Simulation summary

When an O atom (bonded to 2 In and 1 Ga; 1.85 Å from the defect) at an O vacancy holding two H (charge +2; as one H on metal and a hydroxyl; the missing O was bonded to 2 Ga and 1 Zn; nearest metals Ga at 1.8 Å, Zn at 1.9 Å, Ga at 2.4 Å, In at 2.8 Å and Zn at 3.6 Å) in melt-quenched amorphous InGaZnO4 (quench rate 270 K/ps) is calculated with LAK on r²SCAN geometries (remark: such values missed their lab check; a learned potential made the glass; includes a lasting rearrangement of the glass; the sign means little, as η is near 1), the C_Q(¹⁷O) is -2.28 MHz.